DFT results

Within r2SCAN on HSE06 geometries, interstitial silicon in 4H-silicon carbide in P63mc (4H polytype, charge -1, spin 1/2, about C1 symmetry, nucleus: Si with 4 C at 1.88 to 1.92 Å, 2.91 Å from the atom with the most spin) (remark: this charge is never the stable one) is found to have an atomic spin population (Voronoi partitioning) of 0.045 electrons. Germanium at a substitutional site adjacent to hydrogen at an interstitial site in c-silicon (charge 0, spin 1/2, about C3v symmetry, nucleus: Si with 4 Si at 2.36 Å, 4.46 Å from the atom with the most spin, mean of 3 alike) was studied in r2SCAN on HSE06 geometries (remark: this charge is never the stable one; probably depends on the cell's size), where its atomic spin population (Voronoi partitioning) equals 0.004 electrons. Within HSE06, an arsenic atom occupying a silicon lattice site adjacent to fluorine at an interstitial site in α-quartz silica (charge -1, spin 1/2, about C1 symmetry, nucleus: Si with 4 O at 1.59 to 1.63 Å, 3.04 Å from the atom with the most spin) (remark: this charge is never the stable one) is found to have an atomic spin population (Voronoi partitioning) of 0.001 electrons, a s-projected spin magnetization within the atom's PAW sphere of -0.001 electrons, a N_p↑ − N_p↓ in the atom's PAW sphere of -0.001 electrons and a N_d↑ − N_d↓ in the atom's PAW sphere of 0.002 electrons. Within r2SCAN on HSE06 geometries, a phosphorus atom occupying a silicon lattice site adjacent to a phosphorus atom occupying a silicon lattice site in β-silicon nitride (charge -1, spin 1/2, about C1 symmetry, nucleus: Si with 4 N at 1.73 to 1.76 Å, 2.99 Å from the atom with the most spin) (remark: this charge is never the stable one) is found to have an atomic spin population (Voronoi partitioning) of 0.008 electrons. Interstitial Ni in monoclinic HfO2 in P21/c (charge +1, spin 1/2, about Ci symmetry, nucleus: Hf with 7 O at 2.05 to 2.22 Å, 2.93 Å from the atom with the most spin, mean of 2 alike) was studied in r2SCAN on HSE06 geometries, where its atomic spin population (Voronoi partitioning) equals -0.002 electrons.